surface reaction SiH4* → SiH3* + H* on silicon-terminated tetragonal MoSi2(112) precovered with 4.0 PF3/nm², 1.24 nm² cell / r2SCAN+rVV10//rev-vdW-DF2 (remark: the same calculation in rev-vdW-DF2 missed its lab check on clean surfaces' barriers; the layer has a lower arrangement that the search missed; the surface itself rearranges; counts from the reactant's rearranged layer; the top may be too high, as its layer is in a higher form than the reactant's; the search may have missed a lower arrangement of the layer) / TS energy vs. gas-phase reactant: 0.40 eV / ΔE_a,app (covered − clean), with gas-phase reference states: 0.23 eV
decomposition of H2O2* to OOH* + H* over Ir(111) in the presence of coadsorbed cyclopentadienyl (Cp) at 1.9 nm⁻², 1.61 nm² cell / harmonic transition-state theory on RPBE//rev-vdW-DF2 (remark: the layer has a lower arrangement that the search missed; any barrier to entering the layer is left out) / log10 of the reactive sticking probability at 300 °C, assuming no blocking by the layer: -6.4
fluorinated m-ZrO2(-111) with 18.0 F/nm², reaction Zr* + 4 F* + 3 Sn(acac)2(g) → Zr vacancy + ZrF(acac)3(g) + 3 SnF(acac)(g) at a top Zr atom (originally bonded to 6 F; already out on the surface, 6.4 Å from its lattice site), in a rebuilt form of the surface, 1.33 nm² cell / ωB97M-V//r2SCAN+rVV10 (remark: r2SCAN+rVV10 missed its lab check on which materials etch; the surface has many rebuilt forms, and lower ones may exist; the surface is metastable, as it has a lower form) / overall ΔE per removed atom: 1.68 eV
amorphous multicomponent oxide with In, Ga and Zn cations in a mole ratio of 2:1:3, In atom (with a share of the trapped electrons; neighbours O at 2.14, 2.16, 2.22 and 2.56 Å; nearest metal Zn at 2.81 Å; 1.44 Å from the defect) at an O vacancy (charge 0; the missing O was bonded to 1 In and 3 Zn; nearest metals In at 1.4 Å, Zn at 1.9 Å, Zn at 2.0 Å, Zn at 2.2 Å and Zn at 3.2 Å) / r2SCAN ΔSCF (remark: not checked against measurements; a learned potential made the glass) / In 3d core-level binding energy shift relative to the In average in the defect-free film: -0.11 eV
amorphous Ga2O3, Ga atom (bonded to 4 O; 3.60 Å from the defect) at interstitial H (charge +1; as a hydroxyl; nearest metals Ga at 2.4 Å, Ga at 2.5 Å, Ga at 2.5 Å, Ga at 2.6 Å and Ga at 3.0 Å) / HSE06 on r2SCAN geometries (remark: such values missed their lab check; a learned potential made the glass) / ⁷¹Ga quadrupole coupling C_Q (eQV_zz/h): -8.1 MHz
gas-phase ligand-exchange reaction Sc(C2H5)2Br + Zn(C2H5)2 → Sc(C2H5)3 + Zn(C2H5)Br / ωB97X-D3(BJ) / new Sc–C bond length in the first product: 2.17 angstrom / first-product Mayer bond order for the newly created Sc–C bond: 0.93 / partial atomic charge (Hirshfeld) on Sc in product 1: 0.51 e / new Zn–Br bond length in the second product: 2.24 angstrom / Mayer bond index for the Zn-Br bond formed in the second product: 1.04 / charge on the zinc centre in the second product by Hirshfeld partitioning: 0.48 e
bare hexagonal La2O3(0001), band of the Hf-O stretch of O bonded to Hf and three La (mixed with the La-O stretch of O bonded to Hf and three La; Hf-O stretch of O bonded to Hf and two La; one mode per cell) at the reacting site after the step HfCl4 → HfCl3* + Cl*, 1.2 nm² cell / DFT (PBEsol) (remark: not checked against measurements; other bonds also changed, which the equation doesn't show; the product may have lower forms) / surface-normal component of the infrared intensity per cell: 25 km/mol
α-cristobalite SiO2(101) slab with 4.9 single Si–OH groups per square nanometer of surface, reaction O-Zr(C5H5)(NMe2)2* + H2 → O-ZrH(C5H5)(NMe2)* + HNMe2 (co-reactant's ligand exchange; following O-H* + ZrCp(NMe2)3 → O-Zr(C5H5)(NMe2)2* + HNMe2; the grafted Zr is bonded to one O of the surface), 1.63 nm² cell / transition-state theory on HSE06-D3(BJ)//r2SCAN+rVV10 with a ωB97M-V cluster correction (remark: r2SCAN+rVV10 missed its lab check on barriers) / log10 of the barrier-crossing rate in s⁻¹ per vacant site from the gas phase at 100 °C and 1 Torr: -10.1 / log10 of the barrier-crossing rate in s⁻¹ per vacant site from the gas phase at 200 °C and 1 Torr: -7.0 / log10 of the barrier-crossing rate in s⁻¹ per vacant site from the gas phase at 300 °C and 1 Torr: -5.0 / log10 of the barrier-crossing rate in s⁻¹ per vacant site from the gas phase at 400 °C and 1 Torr: -3.6
wurtzite aluminum nitride [P6_3mc], complex of Ga substituting for Al and an Al vacancy, net spin 2 μB at charge +1 and 3 μB at charge 0 / HSE06 hybrid DFT (remark: may be a broken-symmetry spin state; such energies were too low in their lab check) / vertical emission energy for radiative electron capture at charge state +1: 4.14 eV / vertical photoionisation energy for electron release from charge state 0: 5.03 eV / vertical transition energy for radiative hole capture, initial charge state 0: 0.56 eV / vertical valence-band-to-defect transition energy, initial charge +1: 1.45 eV
chlorine-terminated germanium (111) with one Ge-Cl bond per top-layer atom, etch step F(g) → F (on the site's own Ge), with none of the surface's bonds parted (the first reaction of F• near the Ge-Ge back bond of (*Ge)3GeCl), 1.25 nm² cell / rev-vdW-DF2//r2SCAN+rVV10 (remark: r2SCAN+rVV10 missed its lab check on barriers; a barrierless path may exist; a state is metallic, and so sensitive to the k-mesh; another bond may react more easily; semilocal DFT tends to lower or remove radicals' barriers; the etchant has already bound at the start; the saddle covers only part of the step; the saddle may be that of another motion) / reverse barrier height: 0.05 eV
hydroxylated α-Al2O3(0001) with a bridging OH density of 15.3 nm⁻², band of the rock of CH2 bonded to two C (the higher in wavenumber of 2 such; one mode per cell) at the reacting site after the step Ru(chd)(CO)3 → Ru(chd)(CO)2* + CO (chd = 1,3-cyclohexadiene), 1.4 nm² cell / r2SCAN+rVV10 (remark: the product may have lower forms) / contribution of the assigned motion to the band: 59 %
pristine (001) facet of C54-type TiSi2, surface Ti atom (bonded to 8 Si, and to I and Ti of the adsorbate; level with the adsorbate-free surface's top heavy atom; one of 2 alike) beside intact adsorbed TiI4, coverage 0.64 per nm² / r2SCAN+rVV10 (remark: the thin slab distorts; the surface is metastable, as it has a lower form; partly dissociated, with a bond stretched by over 18%) / shortest Ti-Si bond distance: 2.56 angstrom / longest Ti–Si bond length: 2.89 angstrom / Ti–I bond length to the adsorbate: 2.80 angstrom / d(Ti–Ti) to the adsorbate: 3.15 angstrom
hydroxylated m-ZrO2(-111) surface at a bridging OH coverage of 4.5 nm⁻², band of the Zr-O stretch of OH bonded to Zr (one mode per cell) at the reacting site after the step O-HfCl3* + H2O → O-HfCl2(OH)* + HCl (earlier: HfCl4 binds at O-H and loses Cl as HCl), 1.3 nm² cell / r2SCAN+rVV10 (remark: the product may have lower forms) / average bond length for the stretching mode: 2.087 angstrom / Cartesian force constant of the bonded pair projected onto the bond axis: 9.3 eV/Å²
cubic scandia, complex of Mg substituting for Sc and an O vacancy, charge -1, on the Sc site with 6 O at 2.12 Å, atom: Mg with 5 O at 2.08 to 2.13 Å, part of the defect / HSE06 ΔSCF on r2SCAN geometries (remark: such values missed their lab check, which had only other elements; the frozen core may make Mg's shifts 10 to 20% too large) / Mg 2p binding energy minus that of magnesium substituting for scandium in charge state -1: -0.36 eV
wurtzite GaN with Li on 8.33% of the cation sites and Ti on 16.7% of the cation sites, stress-free, one quasi-random Ga36Ti8Li4N48 cell / HSE06 hybrid DFT (remark: not checked against measurements) / electromechanical coupling coefficient k_t²: 2.8 %
bare Pt(111), C atom (bonded to 3 H and O) of intact adsorbed MeOH, coverage 0.94 per nm² / RPBE ΔSCF on r2SCAN+rVV10 geometries (remark: not checked against measurements) / core-level C 1s binding-energy shift (relative to C bonded to 3 H and O in gaseous MeOH, after adding the adsorbate-free surface's work function): -1.17 eV